Computed values

According to r²SCAN+rVV10, the band of the Si-Si stretch of SiH2 bonded to two Si (mixed with the motion of the slab's own bonds; the lower in wavenumber of 2 such; one mode per cell) at the reacting site before the step SiH2* → Si* + H2(g) (bridging the two atoms of one dimer (Si and Si)) on 2×1 Si(001) surface (clean except at the reaction site) (2.4 nm² cell) (remark: less sure, as it couples to atoms that were held) has an ω_harm of 430 cm^-1. At the r²SCAN+rVV10 level, a shorted capacitor of tetragonal (P4mm) BaTiO3 (001) between VN(001) electrodes (17 cation planes thick, ending in TiO2, rock-salt VN strained to fit the film, abrupt single-domain model, planes counted from the interface that the polarization points away from) (remark: not checked against measurements) shows a mean cation Bader charge q_Bader in cation plane 7 of 2.29 e, a mean cation Bader charge q_Bader in cation plane 8 of 1.56 e, a mean cation Bader charge q_Bader in cation plane 9 of 2.29 e, a mean cation Bader charge q_Bader in cation plane 10 of 1.56 e, a mean cation Bader charge q_Bader in cation plane 11 of 2.29 e and a mean cation Bader charge q_Bader in cation plane 12 of 1.56 e. According to hybrid DFT (HSE06), Hf0.5Zr0.5O2:Er (12.5 cat%) in the monoclinic P21/c phase with compensating V_O on 3.12% of sites (stress-free, one quasi-random Hf14Zr14Er4O62 cell) (remark: not checked against measurements) has a short lattice constant of the pseudocubic cell of 5.180 Å, a median of the three pseudocubic lattice parameters of 5.209 Å and a longest pseudocubic axis of 5.333 Å. At the HSE06 on r²SCAN geometries level, an In atom (bonded to 6 O at 2.14 to 2.28 Å) in a-InGaZnO (In:Ga:Zn = 4:1:1) (defect-free, quenched sample 2) (remark: such values missed their lab check, which had only other elements; a learned potential made the glass) shows a ¹¹⁵In quadrupolar coupling constant C_Q of -168 MHz. At the LAK + Landauer transport level, chlorine substituted for silicon at the (110) twin boundary in MnP-structured NiSi (1.47 solute atoms per nm²) (remark: the same calculation in r2SCAN missed its lab check on pure metals' clean boundaries; may not be converged) shows a ΔRA relative to the clean boundary of 0.48 fΩ m², a resistance-area product of 1.67 fΩ m², a mean electron reflection probability of 49.9 % and a Landauer conductance per unit cross-sectional area of 0.2998 ×10¹⁵ S/m². According to DFT (r2SCAN), interstitial Co in amorphous SiOCN containing 11% H (charge -1, mean over cells' lowest sites) (remark: the glass is a bond-switching model) has a QB(Co) of 0.23 e and a total spin magnetic moment of 1.3 Bohr magnetons. At the r²SCAN+rVV10//rev-vdW-DF2 level, the reaction SiBr* → Br* + Si* on Si-terminated C54-TiSi2(111) (remark: the same calculation in rev-vdW-DF2 missed its lab check) shows an activation energy from the adsorbed reactant of 0.36 eV. At the ωB97X-D3(BJ) level, gaseous Sn(SH)⁻ (triplet, anion of: (sulfanyl)tin) shows a Hirshfeld partial charge on tin of -0.58 e, a total Hirshfeld charge of the mercapto group of -0.42 e, a net Hirshfeld spin population at the Sn site of 1.86 and a Hirshfeld spin population on the sulfanyl ligand of 0.14. At the scalar-relativistic r²SCAN level, an isolated pair of neutral Fe and Y atoms (lowest electronic state found, positive if the Y end is positive) shows an electric dipole moment at an internuclear distance of 0.25 Å of 5.84 D, an electric dipole moment at an internuclear distance of 0.3 Å of 3.03 D, an electric dipole moment at an internuclear distance of 0.35 Å of 2.84 D, an electric dipole moment at an internuclear distance of 0.4 Å of 2.44 D, an electric dipole moment at an internuclear distance of 0.45 Å of 1.59 D and an electric dipole moment at an internuclear distance of 0.5 Å of 0.05 D. According to r²SCAN+rVV10, the (100) 180° DW in polar Pca21-phase Hf0.5Zr0.5O2 (with the tetragonal pattern reversed and the polar layers in register, cations ordered in planes that alternate along c, at +1% biaxial strain across the polar axis) (remark: not checked against measurements) has a γDW of 289.4 mJ/m², a barrier per unit wall area for the whole wall to advance one step, oxygen through the cation plane of 31.1 mJ/m², a field that removes the barrier for the whole wall to move at 0 K (with oxygen crossing the cation plane) of 1.8 MV/cm, a change in polarisation across the wall, with O crossing the cation plane of 136.8 μC/cm2 and a dilatation normal to the domain wall of -7 pm. At the r²SCAN with HSE06 band edges level, a Rh-for-Ti substitution (Rh(Ti)) in anatase titanium dioxide shows a ZPL of the conduction-band-to-defect transition (initial charge state +1) of 2.07 eV, a Franck–Condon shift for electron capture at charge +1 of 0.59 eV, an average vibrational quantum for electron capture by a centre of charge +1 of 82 meV, a lower bound on the Huang–Rhys factor S for electron capture in charge state +1 of 7.2, a classical barrier for electron capture by multiphonon emission at a center of charge +1 of 0.92 eV and a 300 K emission peak width (FWHM) for capture of a CBM electron by the +1 charge state of 0.54 eV. According to RPBE//rev-vdW-DF2, SiH3SiH2SiH2* → SiH2SiH2* + SiH3* on Si-terminated RhSi(011) (MnP type, lattice parameters b < a < c) (remark: not checked against measurements) has a reaction energy at infinite separation of the adsorbed species of -0.84 eV. At the RPBE//r²SCAN+rVV10 level, the reaction O-H* + O-SiH(NMe2)2* → (O)2SiH(NMe2)* + HNMe2 (later ligand exchange; following O-H* + SiH(NMe2)3 → O-SiH(NMe2)2* + HNMe2; the grafted Si is bonded to one O of the surface) on amorphous InGaZnO4 surface bearing 6.9 OH groups per nm² (1.16 nm² cell) (remark: not checked against measurements; one patch of a glass that a learned potential made) shows an energy change of reaction to the separated products at the most favorable site identified of -0.73 eV. At the r²SCAN+rVV10 level, (2,4-dimethylpentadienyl)(ethylcyclopentadienyl)ruthenium adsorbed on β-Si3N4(0001) with 6.0 F and 6.0 NH per nm² (coverage 0.67 per nm², intact) shows a deformation energy of the surface of 0.01 eV, a deformation energy of the adsorbate of 0.05 eV, an interaction energy (E_int) of the distorted fragments, adsorbate and surface of -0.72 eV and a nonlocal dispersion contribution to the adsorption energy of -0.54 eV. According to transition-state theory on optB88-vdW//r²SCAN+rVV10, the reaction EtOH → OEt* + H* (by O-H scission; EtOH = ethanol) on bare Cu(111) surface (0.88 nm² cell, gas at 10 Pa) (remark: r2SCAN+rVV10 missed its lab check on sticking probabilities) has an Arrhenius activation energy at 250 °C, relative to the adsorbed state of 1.04 eV, a log10 of the forward rate constant from the adsorbed state (s⁻¹) at 250 °C of 2.9, a log kb (base 10, backward reaction, s⁻¹) at 250 °C of 3.1 and a log10 of the reaction probability per impingement at T = 250 °C of -8.8. At the r²SCAN+rVV10//rev-vdW-DF2 level, the reaction NH3* → NH2* + H* on Ru(0001) precovered with 1.3 dmpd per nm² (1.59 nm² cell, dmpd: 2,4-dimethylpentadienyl) (remark: not checked against measurements) shows a reaction energy at infinite separation of the adsorbed species of -0.39 eV.